Computed values

crystal & symmetry & functional & remark & result \\
\hline
Ga$_{5}$Zn$_{2}$Ag$_{5}$ & #12 & r²SCAN & - & elastic constant (C11) 102 GPa; elastic constant (C12) 71.5 GPa; elastic constant (C13) 50.7 GPa; elastic constant (C22) 122 GPa; elastic constant (C23) 70.2 GPa; elastic constant (C33) 117 GPa \\
InTi$_{2}$Sb$_{3}$ & #115 & r²SCAN & - & bulk modulus 87 GPa \\
Cu$_{2}$NiFe & #160 & r²SCAN & - & electrons per atom (filled shells, Fe 3d) 6.7; band centre from the Fermi level (filled shells, Fe 3d) -2.89 eV; electrons per atom (filled shells, Ni 3d) 8.8; band centre from the Fermi level (filled shells, Ni 3d) -2.17 eV; electrons per atom (filled shells, Cu 3d) 9.8; band centre from the Fermi level (filled shells, Cu 3d) -3.09 eV \\
AlAg$_{2}$BaS$_{4}$ & #23 & r²SCAN & metallic, and in good metals electrons carry most of the heat & bulk over shear modulus 2.39; longitudinal sound speed 4.24 km/s; transverse sound speed 2.20 km/s; mean sound speed 2.46 km/s; Debye temperature 258 K; minimum lattice thermal conductivity 0.60 W/(m K) \\
(NH4)2FeCl5·H2O & Pnma & r²SCAN+U+rVV10 & - & distance to the next valence band of its spin 0.00 eV \\
Fe$_{2}$SrSi$_{2}$ & #70 & r²SCAN & - & mean Bader charge (Sr) 1.39 e; mean Bader charge (Fe) -0.29 e; mean Bader charge (Si) -0.41 e \\
Pt$_{5}$Rh & #12 & r²SCAN & - & states at the Fermi level 1.24 per eV per atom \\
Ru$_{2}$LaSrSi$_{2}$ & #99 & r²SCAN & - & resistivity times mean free path along worst axis 26.1 ×10⁻¹⁶ Ω m² \\